First-principles data

| Crystal | Space group | System | Functional | Longest distance from Ga to its first shell of neighbours [Å] | Change in volume [%] |
|---|---|---|---|---|---|
| Ga3AlO6 | Cm, monoclinic | at p = 10 GPa | DFT-PBE | 2.050 | -5.398 |